With r²SCAN+rVV10, we obtain for KCsSb in Pnma, #62 a compression modulus of 14 GPa. With r²SCAN+U, we obtain for HfV3O8 in Pc a compression modulus of 187 GPa. With r2SCAN, we obtain for Bi2La in Cmce, #64 a compression modulus of 51 GPa. Calculations on Si2B7P7 in R3m, #160 with r2SCAN yield a compression modulus of 153 GPa.